DFT results

We ran LAK on W$_7$Ti$_2$ (space group #164) and found that its density of states within about 0.2 eV of the Fermi level is 0.680 states/eV per atom.